indium monoarsenide (space group #216), in compression along [111], other stresses relaxed; r²SCAN; Young's modulus E in the linear elastic regime 94 GPa